compound  case  method  remark  result
reaction MoHCp(CO)2* → MoH(CO)2* + (Cp)* on Mo(110)  -  RPBE//rev-vdW-DF2  this method puts whole depositions too far uphill  ΔE$_{rxn}$ (species adsorbed separately) 0.48 eV
amorphous Si3N4 with 4.3 NH2 and 4.3 NH per nm²  reaction [C4H7O2]* + MoCl5 → Cl* + [C4H7O2]MoCl4 at a full inhibitor layer of butanoic acid (bound by nPrCOOH + NH2* → C4H7O2* + NH3; 4.3 per nm²), less one molecule per cell,, 1.16 nm² cell, gas at 10 Pa  transition-state theory on r²SCAN+rVV10  not checked against measurements; an unconfirmed saddle; its edge-sharing tetrahedra may be unusually reactive; one patch of a glass that a learned potential made; the slab has a lower form; with estimated vibrations  log10 of the pre-exponential factor for the reaction from the adsorbed state in s⁻¹ at 400 °C 13.2; decadic logarithm of the rate coefficient in s⁻¹ for reaction out of the adsorbed state at 400 °C -3.3